Computed values

r²SCAN predicts that Ta2RuPd (P4/mmm) has a N(EF) with SOC of 0.71 per eV per atom.
r²SCAN gives Pd2Cu2Ag2Au (C2/m) a N(EF) with SOC of 0.28 per eV per atom.